First-principles data

crystal	space group	case	theory	remark	result
Si0.5Ge0.5(100), dimers OH-terminated on Si and H-terminated on Ge, alternating sides along the row	-	gain peak (mostly the symmetric C-H stretch of CH3 bonded to Si; the higher in wavenumber of 2 such) in the infrared difference spectrum (after less before, reacting groups only, field normal to the surface, 20 cm-1 line width) of the step O-H* + SiMe3(NMe2) → O-SiMe3* + HNMe2, computational cell 1.2 nm² in area	r2SCAN+rVV10	not checked against measurements; one random arrangement of the alloy; the product may have lower forms	IR band strength gained per cell, quoted for a single line with the same peak height 2.1 km/mol
LiNbO3-type lithium metatantalate	-	Pt on the Ta site	r2SCAN with HSE06 band edges	a further charge may be stable	lowest stable charge state -3 e
a shorted capacitor of wurtzite Al0.67Sc0.33N (0001) between Mo(110) electrodes	-	8 cation planes thick, ordered alloy with zigzag chains of the rarer cation, bcc Mo strained to fit the film, single domain, with Si in place of all the outermost cations at its top interface, polarized toward the top interface	TASK on r2SCAN+rVV10 geometries	not checked against measurements	normal component of the electric field within the film (negative if directed against the polarisation) 6.4 MV/cm
corundum (aluminium oxide)	-	F-F pair (F_O–F_O), charge -1, spin 1/2, about C1 symmetry, nucleus: Al with 5 O at 1.89 to 2.07 Å, 2.61 Å from the atom with the most spin	DD-PBE0 on HSE06 geometries	this charge is never the stable one	²⁷Al quadrupolar coupling constant -8.61 MHz; integrated spin magnetization in the atom's Voronoi volume 0.189 electrons
MoN (molybdenum mononitride)	#62	Au on the Mo site, rich limits from the elemental reference phases or the onset of spontaneous vacancy formation, neglecting secondary compound phases	optB86b-vdW on r2SCAN geometries	not checked against measurements; the perfect host can distort, which makes this less sure	dissolution energy of Au from bulk Au (Mo-rich) 4.84 eV; dissolution energy of Au from bulk Au (N-rich) 3.77 eV
amorphous InGaO_x (In/Ga = 1/5)	-	13 non-hydroxyl O atoms (those within 4 Å of the defect) at interstitial H (charge -1; as a hydroxyl; nearest metals Ga at 2.2 Å, Ga at 2.3 Å, In at 2.7 Å, Ga at 3.3 Å and Ga at 3.6 Å)	r2SCAN meta-GGA	not checked against measurements; a learned potential made the glass; the structure isn't a minimum in HSE06; it may ionize in a larger cell; metals trap two of the electrons, and in HSE06 such forms are almost never as stable as charge +1; without the cell's charged background, about 0.2 eV higher per unit of positive charge	average initial-state O 1s core-level binding energy shift relative to the same atoms in the defect-free structure -0.01 eV
NiSi (nickel monosilicide)	#62	carbon-oxygen complex with each atom occupying its own nickel vacancy in an off-centre position, MnP-type structure, 96-site supercell, pair separation 2.59 Å (ideal site separation 3.85 Å), 2 shared host neighbours, C coordinated by 4 Si and 1 Ni, O by 3 Si	r2SCAN meta-GGA	-	nearest O–Si separation 1.74 Å; O off-site displacement 1.20 Å
CH3-terminated Si(111) (one CH3 per surface Si atom)	-	O atom (in N2O; bonded to N, and to Si of the surface) of reacted N2O (turned into CH3N2O (with CH3 from the slab, on Si)), surface concentration Γ = 0.87 nm⁻²	HSE06 ΔSCF on r2SCAN+rVV10 geometries	other products may be lower	O 1s core-level binding energy (CLBE, from the surface's pre-adsorption vacuum level, aligned to one measured peak) 536.07 eV
the reaction Ni(CH2CHCH2)(Cp)* → Ni(Cp)* + CH2CHCH2* on Ni-terminated δ-Ni2Si(100) (axes b < a < c) precovered with 1.9 CH2CHCH2 per nm²	-	1.05 nm² cell	RPBE//rev-vdW-DF2	the layer rearranges into a higher form than its reference, and a lower one may exist; no saddle was found on the path	highest energy on the proposed pathway, relative to the vapor-phase reactant 0.90 eV
gas-phase protolysis Sc(Me-amd)Cp2 + N2H4 → Sc(NH2NH)Cp2 + HMe-amd	-	HMe-amd: N,N'-dimethylacetamidine, Me-amd: N,N'-dimethylacetamidinate	transition-state theory with Eckart tunneling on PW6B95-D3(BJ)//ωB97X-D3(BJ)	the same calculation in ωB97M-V missed its lab check on rates; overstated, as the saddle lies below the reactants	log10 of the high-pressure-limit rate constant (cm³ molecule⁻¹ s⁻¹) at 100 °C -18.0; log10 of the high-pressure-limit rate constant (cm³ molecule⁻¹ s⁻¹) at 200 °C -16.2; log10 of the high-pressure-limit rate constant (cm³ molecule⁻¹ s⁻¹) at 300 °C -15.8; log10 of the high-pressure-limit rate constant (cm³ molecule⁻¹ s⁻¹) at 400 °C -15.7
GaAs:Sb (F-43m, [Sb] = 1.4×10²¹ cm⁻³, 6.25% of the As sublattice)	-	non-SOC calculation, ordered array of neutral impurities, host at its undoped r2SCAN lattice constants	r2SCAN meta-GGA	not checked against measurements	number of mobile carriers per dopant in the bands of the host 0.00
In-Ga-Zn oxide (amorphous, 2:1:1 metal atomic ratio)	-	In atom (bonded to 6 O; 3.28 Å from the defect) at an O vacancy holding one H (charge -1; as H on metal; the missing O was bonded to 1 In, 1 Ga and 1 Zn; nearest metals Ga at 1.5 Å, In at 1.9 Å, Zn at 2.4 Å, Ga at 3.4 Å and Ga at 3.6 Å)	LAK on r2SCAN geometries	such values missed their lab check, which had only other elements; a learned potential made the glass; it may ionize in a larger cell; metals trap two of the electrons, and in HSE06 such forms are almost never as stable as charge +1	quadrupole coupling constant C_Q of ¹¹⁵In 211 MHz
H2 adsorbate on Mo(321) precovered with acetylacetonate (acac) at an areal density of 2.4 nm⁻²	-	1.67 nm² cell, acac: acetylacetonate	optB88-vdW//rev-vdW-DF2	the same calculation in rev-vdW-DF2 missed its lab check on clean surfaces; it may split as it lands	adsorption energy (negative values indicate binding) -0.34 eV
reaction AlH3(N(CH3)3)* → AlH3* + N(CH3)3* on Al/Sc-terminated Al3Sc(111) precovered with 3.4 N(CH3)2 per nm²	-	slab area 1.16 × 10⁻¹⁴ cm² per cell	harmonic transition-state theory on RPBE//rev-vdW-DF2	the layer rearranges into a higher form than its reference, and a lower one may exist; only an estimate, as no saddle converged; may be too fast, as any rise to the separated fragments isn't counted	log10 of the probability of reaction per impinging gas molecule at 300 °C, provided the layer does not block it -15.6
bilayer of GaSe-type GaInSe2 (Se-Ga-In-Se from the bottom) on ZrSe2 in AbC AbbA stacking	-	stacking sequence read from the bottom up, capital letters denote anions, lattice-matched by strain	r2SCAN+rVV10	not checked against measurements	valence band maximum with respect to the top-side vacuum level, at 0.14 of the Γ→K distance -6.212 eV; layer 1 contribution to the VBM (layers counted from the bottom) 21 %; layer 2 contribution to the VBM (layers counted from the bottom) 79 %; CBM energy at the M point referenced to the top-surface vacuum level -5.394 eV; proportion of the conduction-band-edge state localised in layer 1 from the bottom 99 %; proportion of the conduction-band-edge state localised in layer 2 from the bottom 1 %
hexagonal lanthanum(III) oxide	#164	Ge on the La site, total spin moment of 1 μB in the 0 charge state and 0 μB in the -1 charge state, with a metastable structure in the 0 charge state	r2SCAN meta-GGA	one charge is never the lowest (negative U)	mass-weighted displacement ΔQ between charge states 0 and -1 2.76 amu^½ Å; largest single-atom relaxation between charge states 0 and -1 0.29 Å